DFT results

formula & space group & system & theory & remark & result \\
\hline
ordered In$_{0.8}$Ga$_{0.2}$P$_{0.6}$As$_{0.4}$ & #160 & uniaxial [11$\bar{2}$0] strain of -1.5% & PBEsol & - & energy relative to the unstrained structure 1.506 meV per atom; tension-positive uniaxial stress -1.287 GPa \\
Ga3PAs2 & I-4m2 & +2.4% biaxial strain in the (001) plane & GFN1-xTB (tight binding) & - & energy relative to the unstrained structure 7.179 meV per atom; mean biaxial stress (tension positive) 1.983 GPa \\
SnMo2S5Se & Cm & -3% biaxial strain in the (001) plane & r2SCAN+rVV10 & doubtful & energy relative to the unstrained structure 13.00 meV per atom \\
Sc6O & P-31m & -4.5% uniaxial strain along [0001] & SevenNet-l3i5 (machine-learned potential) & - & energy relative to the unstrained structure 15.01 meV per atom; tension-positive uniaxial stress -5.130 GPa \\
Ti$_2$Ag intermetallic & #139 & uniaxial [001] strain of -1.5% & EAM (force field) & - & energy relative to the unstrained structure 0.641 meV per atom; tension-positive uniaxial stress -0.688 GPa \\
CaMg5As4 & P-3m1 & -1.5% biaxial strain in the (10-10) plane & r2SCAN+rVV10 & - & energy relative to the unstrained structure 3.389 meV per atom; mean biaxial stress (tension positive) -1.683 GPa \\
alpha-rhombohedral elemental boron & - & uniaxial [11$\bar{2}$0] strain of +0.75% & r2SCAN & - & energy relative to the unstrained structure 0.495 meV per atom; tension-positive uniaxial stress 3.068 GPa \\
Hf$_3$Ge$_3$N$_8$ & #166 & -1.5% (11$\bar{2}$0) biaxial strain & r2SCAN & - & energy relative to the unstrained structure 6.472 meV per atom; mean biaxial stress (tension positive) -5.918 GPa \\
HfRuIrAl intermetallic & #216 & uniaxial [111] strain of +1% & r2SCAN & - & energy relative to the unstrained structure 1.464 meV per atom; tension-positive uniaxial stress 3.152 GPa \\
barium lithium gold arsenide (Ba$_2$LiAuAs$_2$) & #187 & +1% (10$\bar{1}$0) biaxial strain & HSE06 & - & energy relative to the unstrained structure 1.560 meV per atom; mean biaxial stress (tension positive) 0.896 GPa \\
chalcopyrite CdGeAs2 & I-42d & +3.6% shear strain between [001] and [110] & PBEsol & - & energy relative to the unstrained structure 3.877 meV per atom; shear stress 1.385 GPa \\
ordered In$_{0.2}$Al$_{0.8}$P$_{0.2}$As$_{0.8}$ & #160 & uniaxial [0001] strain of +1.5% & r2SCAN & - & energy relative to the unstrained structure 2.189 meV per atom; tension-positive uniaxial stress 1.997 GPa \\
Zr$_3$S$_2$Se$_4$ & #146 & uniaxial [0001] strain of +2% & GFN1-xTB (tight binding) & doubtful: it relaxed to a cell whose proportions differ from the given one's by over 8% & energy relative to the unstrained structure 1.248 meV per atom; tension-positive uniaxial stress 0.842 GPa \\
TeP$_2$O$_6$F$_2$ & #147 & -1% (0001) biaxial strain & rVV10 & - & energy relative to the unstrained structure 0.442 meV per atom; mean biaxial stress (tension positive) -0.495 GPa \\
ordered In$_{0.25}$Al$_{0.75}$P$_{0.5}$As$_{0.5}$ & #115 & under uniaxial strain of +2% in the [110] direction, other dimensions fixed & GFN1-xTB (tight binding) & - & energy relative to the unstrained structure 2.497 meV per atom; tension-positive uniaxial stress 1.749 GPa \\
α-cristobalite silicon dioxide & #92 & +2% (110) biaxial strain & PBEsol & - & energy relative to the unstrained structure 1.486 meV per atom; mean biaxial stress (tension positive) 0.782 GPa \\